Simulation summary

According to HSE06 on r²SCAN geometries, an O atom (bonded to 2 Ga and 2 Zn at 1.84 to 2.11 Å) in melt-quenched amorphous InGaZnO$_{4}$ (quench rate 270 K/ps) (pristine structure from quench run 2) (remark: such values missed their lab check; a learned potential made the glass; the sign means little, as η is near 1) has a quadrupole coupling C_Q of ¹⁷O of -2.61 MHz.